Crystal & Space group & System & Theory & Remark & Isotropic ⁶⁹Ga hyperfine coupling a [MHz] & Axial ⁶⁹Ga hyperfine coupling b (A∥ = a + 2b) [MHz] \\
\hline
wurtzite GaN & P63mc, no. 186 & F–Al defect pair (F_i–Al_Ga), charge 0, spin 1/2, about Cs symmetry, nucleus: Ga with 4 N at 1.88 to 1.95 Å, 1.88 Å from the atom with the most spin & r²SCAN on HSE06 geometries & this charge is never the stable one; the isotropic part lacks core polarization; in a test radical the isotropic part was over 25% off the all-electron value & -108 & 1.27 \\